{"compound": "cubic Ca7YPd8", "space_group": "Pm-3m", "system": "spin-orbit: if heavy", "method": "DFT (r2SCAN)", "phonon-limited resistivity at 300 K along the most conductive direction (r2SCAN, with any spin-orbit correction) [uOhm cm]": 8.22, "resistivity along the most resistive direction divided by that along the least resistive (r²SCAN, any spin-orbit correction included)": 1.00, "phonon-limited resistivity at 77 K from the Ziman formula (r2SCAN, including any spin-orbit correction) [uOhm cm]": 1.80, "temperature coefficient of the phonon-limited resistivity at 300 K (r2SCAN, with any spin-orbit correction) [% per K]": 0.343, "electron mean free time in the Drude model at 300 K [fs]": 32.2, "r2SCAN plasma frequency [eV]": 4.30}
{"compound": "Sr6Ca2YO9", "space_group": "R-3", "method": "r2SCAN+rVV10", "atomic volume [Å³ per atom]": 15.7}
{"compound": "GdFeCoNi3", "space_group": "Amm2", "system": "(010) surface", "method": "DFT (r2SCAN)", "E_vac − EF [eV]": 3.82}
{"compound": "tetragonal Tl2HgS4", "space_group": "P-42m", "method": "hybrid DFT (HSE06)", "computed direct band gap [eV]": 1.18}
{"compound": "cubic NiCuBe2", "space_group": "Fm-3m", "method": "DFT (r2SCAN)", "formation energy per atom [eV per atom]": -0.26}
{"compound": "rhombohedral Rb8AuIn11", "space_group": "R-3c", "method": "DFT (r2SCAN)", "rigidity modulus [GPa]": 8, "Young's modulus [GPa]": 21}
{"compound": "rhombohedral NaNiAl4As2", "space_group": "R-3m", "method": "DFT (r2SCAN)", "rigidity modulus [GPa]": 41, "Young's modulus [GPa]": 100}
{"compound": "Sc(OCN)(OH)2", "space_group": "Cc", "method": "hybrid DFT (HSE06)", "atomic volume [Å³ per atom]": 12.7}
{"compound": "monoclinic CsSn2I5", "space_group": "C2/m", "method": "r2SCAN+rVV10", "atomic volume [Å³ per atom]": 45.0}
{"compound": "MgHgO2", "space_group": "R-3m", "method": "hybrid DFT (HSE06)", "computed direct band gap [eV]": 3.63, "computed energy gap including spin-orbit interaction [eV]": 3.03}
{"compound": "rhombohedral Ni4CoO8", "space_group": "R-3m", "method": "r2SCAN+U", "formation energy per atom [eV per atom]": -0.90}
{"compound": "monoclinic Cu2Ga2Te3Se", "space_group": "C2", "method": "Boltzmann equation in r2SCAN+rVV10", "fraction of the phonon thermal conductivity carried by interband tunneling at 300 K (r2SCAN BTE) [%]": 0.82, "κL anisotropy (max/min) at 300 K from the r²SCAN phonon BTE": 1.06, "minimum over directions of the lattice thermal conductivity κl at 300 K from r2SCAN Boltzmann transport [W/m-K]": 9.77, "average phonon linewidth-to-frequency ratio at 300 K from the Boltzmann transport equation with r2SCAN [%]": 1.30, "κl,avg (300 K, phonon BTE, r2SCAN) [W/m-K]": 9.99}
{"compound": "hexagonal MnBe3", "space_group": "P63/mmc", "system": "double counting: fixed, bands: r2scan, kelvin: 600", "method": "r2SCAN+DMFT at 600 K with a fixed double counting, paramagnetic, with an assumed rate for phonons", "DMFT resistivity at 600 K [uOhm cm]": 114}
{"compound": "tetragonal AgCuGa2Se4", "space_group": "I-4", "method": "DFT (r2SCAN)", "atomic volume [Å³ per atom]": 23.3}
{"compound": "CuPt-type In0.5Ga0.5As", "method": "r2SCAN+rVV10", "magnetic moment per atom [Bohr magnetons per atom]": 0.00}
{"compound": "trigonal Hf3TaV3C3Cl8", "space_group": "P3m1", "system": "wavelength: 555, thickness: 200", "method": "r2SCAN, for the best-conducting or the mean polarisation", "remark": "above a zero of ε1 at 1.52 eV that is too damped to count", "lowest plasmon resonance energy (max-conductivity or avg. polarization) [eV]": 21.68}
{"compound": "monoclinic ZnSn2TeO8", "space_group": "C2/m", "method": "SCAN", "formation energy per atom [eV per atom]": -1.53}
{"compound": "hexagonal Ca3Mg6SnGeSi3", "space_group": "P63", "method": "DFT (r2SCAN)", "computed band gap Eg [eV]": 0.43}
{"compound": "monoclinic GaAlS3", "space_group": "Cm", "system": "(31-2) facet", "method": "r2SCAN+rVV10", "remark": "may be polar", "surface formation energy [J/m2]": 0.73}
{"compound": "tetragonal Cs2PbSi", "space_group": "I41cd", "method": "DFT (r2SCAN)", "density [g/cc]": 4.76, "formation energy with respect to competing phases [meV atom⁻¹]": 82, "cohesive energy [eV per atom]": 2.42}
{"compound": "orthorhombic BaHo2PtO5", "space_group": "Pnma", "method": "DFT (r2SCAN)", "bulk modulus B0 [GPa]": 121}
{"compound": "tetragonal LaY2Ga", "space_group": "P4/mmm", "method": "DFT (r2SCAN)", "rigidity modulus [GPa]": 30, "Young's modulus [GPa]": 73}
{"compound": "Cu2GaAlSe4", "space_group": "I-4", "method": "DFT (r2SCAN)", "atomic volume [Å³ per atom]": 21.7}
{"compound": "cubic ScZr3N4", "space_group": "Pm-3m", "method": "linear response in r2SCAN", "electron-phonon mass enhancement parameter λ": 0.60}
{"compound": "Ca9Pd", "space_group": "Pnma", "method": "DFT (r2SCAN)", "remark": "the magnetic order is undecided", "max. atomic moment [Bohr magnetons]": 0.05, "magnetic polarization J [T]": 0.00, "unsigned degree of spin polarisation at EF [%]": 11}
{"compound": "L12 VRh3", "system": "(111) facet", "method": "DFT (r2SCAN)", "surface formation energy [J/m2]": 2.47}
{"compound": "monoclinic LaInBiSb", "space_group": "P21/m", "method": "r2SCAN+rVV10", "rigidity modulus [GPa]": 32, "Young's modulus [GPa]": 81}
{"compound": "rhombohedral Tb4HfAl15", "space_group": "R-3m", "method": "DFT (r2SCAN)", "remark": "4f moments left out", "magnetic moment per atom [Bohr magnetons per atom]": 0.00}
{"compound": "hexagonal magnesium telluride", "space_group": "P6422", "method": "r2SCAN+rVV10", "lowest optical phonon frequency ω_opt(Γ) [1/cm]": 25, "highest phonon frequency at Γ with the non-analytical term correction [1/cm]": 302, "mean wavenumber of the polar vibrational modes [1/cm]": 53}
{"compound": "NbMn2Co4Al", "space_group": "P4/mmm", "method": "DFT (r2SCAN)", "atomic volume [Å³ per atom]": 12.4}
{"compound": "monoclinic BaBOF3", "space_group": "P21/c", "method": "hybrid DFT (HSE06)", "computed direct band gap [eV]": 9.35}
{"compound": "LiPdGa", "space_group": "P3m1", "system": "spin-orbit: if heavy", "method": "DFT (r2SCAN)", "ρ(300 K) for 8 nm × 8 nm wire (r2SCAN, SOC-corrected where applicable) [uOhm cm]": 31.6}